First-principles data

GaIn₃N₄ (Pm, #6), +2% equibiaxial strain in (001) / DFT (PBE) / a: 5.771 Å / lattice parameter b: 3.553 Å / lattice parameter c: 5.972 Å / density: 6.375 g cm⁻³ / mean nearest-neighbour distance: 2.091 Å / d_min(N–first shell): 1.987 Å
cubic ClCsO₄ / DFT (PBE) / a: 8.083 Å / density: 2.922 g cm⁻³ / mean nearest-neighbour distance: 1.791 Å / d_min(Cs–first shell): 3.412 Å / longest Cs–neighbour distance in the first coordination sphere: 3.412 Å; vs observed: a = 7.97 Å (cubic, high-temperature phase, above 220 C); ClCsO4 (Pnma): density = 3.33 g/cm³ (277 K)
ilmenite-type CoMnO₃, [0001] axis strained uniaxially by -3% / DFT (PBEsol) / a: 4.860 Å / lattice parameter c: 13.24 Å / density: 5.953 g cm⁻³ / mean nearest-neighbour distance: 1.871 Å / d_min(O–first shell): 1.859 Å / longest O–neighbour distance in the first coordination sphere: 2.099 Å; vs observed: unstrained CoMnO3 (ilmenite, R-3): a = 4.933, c = 13.71 Å (298 K)
GeO₄Ti (P4̄m2, #115) / DFT (PBE) / a: 3.318 Å / density: 4.973 g cm⁻³ / mean nearest-neighbour distance: 1.860 Å
Ge₃Ni₃PtSi (Pm, #6) / DFT (PBE) / a: 5.475 Å / lattice parameter b: 3.504 Å / lattice parameter c: 5.908 Å / density: 9.041 g cm⁻³ / mean nearest-neighbour distance: 2.372 Å / conventional-cell β: 90.31 deg
A-type Gd₂O₃, +1% equibiaxial strain in (0001) / DFT (PBEsol) / a: 3.742 Å / lattice parameter c: 5.766 Å / density: 8.607 g cm⁻³ / mean nearest-neighbour distance: 2.313 Å / d_min(Gd–first shell): 2.244 Å / longest Gd–neighbour distance in the first coordination sphere: 2.589 Å; vs observed: unstrained Gd2O3 (body-centred cubic, Ia-3): density = 7.407 g/cm³ (288 K)
CdSSeZn (Pmm2, #25) / DFT (PBE) / a: 4.073 Å / lattice parameter b: 4.123 Å / lattice parameter c: 5.880 Å / density: 4.857 g cm⁻³ / mean nearest-neighbour distance: 2.463 Å
Ge₄PdPt₃ (Pm, #6), [010] axis strained uniaxially by +1% / DFT (r2SCAN) / a: 5.742 Å / lattice parameter b: 3.722 Å / lattice parameter c: 6.146 Å / density: 12.41 g cm⁻³ / mean nearest-neighbour distance: 2.485 Å / d_min(Pd–first shell): 2.485 Å
HfZrO4 (P-4m2), -1.6% uniaxial strain along [001] / DFT (PBE) / a: 3.611 Å / lattice parameter c: 5.171 Å / density: 8.218 g cm⁻³ / mean nearest-neighbour distance: 2.078 Å / d_min(Hf–first shell): 2.073 Å / longest Hf–neighbour distance in the first coordination sphere: 2.073 Å
Co₇MgO₈ (P3m1, #156), [0001] axis strained uniaxially by -0.75% / DFT (PBE) (remark: not the ground state) / a: 3.247 Å / lattice parameter c: 20.70 Å / density: 4.963 g cm⁻³ / mean nearest-neighbour distance: 1.964 Å / d_min(Co–first shell): 1.955 Å / longest Co–neighbour distance in the first coordination sphere: 1.995 Å
Fe₄Se₃Te (Pmm2, #25), +2% equibiaxial strain in (001) / DFT (PBEsol) / a: 3.876 Å / lattice parameter b: 5.006 Å / lattice parameter c: 6.498 Å / density: 7.743 g cm⁻³ / mean nearest-neighbour distance: 2.464 Å / d_min(Fe–first shell): 2.410 Å
Sn2STe (Cm), -1% uniaxial strain along [100] / DFT (PBEsol) / a: 7.310 Å / lattice parameter b: 4.274 Å / lattice parameter c: 7.347 Å / density: 6.101 g cm⁻³ / mean nearest-neighbour distance: 2.940 Å / d_min(Te–first shell): 3.109 Å
Al₂AsP (R3m, #160) / DFT (PBE) / a: 3.971 Å / lattice parameter c: 19.46 Å / density: 2.997 g cm⁻³ / mean nearest-neighbour distance: 2.410 Å / d_min(Al–first shell): 2.387 Å / longest Al–neighbour distance in the first coordination sphere: 2.476 Å
TaVS5 (I4mm), at 6 GPa / DFT (PBEsol) / a: 6.307 Å / lattice parameter c: 9.362 Å / density: 3.497 g cm⁻³ / mean nearest-neighbour distance: 2.146 Å / d_min(V–first shell): 2.054 Å / longest V–neighbour distance in the first coordination sphere: 2.184 Å
Cr₂N₅Nb₃ (C2/m, #12) / DFT (PBE) / a: 9.587 Å / lattice parameter b: 4.311 Å / lattice parameter c: 6.816 Å / density: 7.442 g cm⁻³ / mean nearest-neighbour distance: 2.102 Å / conventional-cell β: 134.2 deg
LaYV8B2 (P6/mmm) / DFT (PBE) / a: 5.516 Å / lattice parameter c: 7.078 Å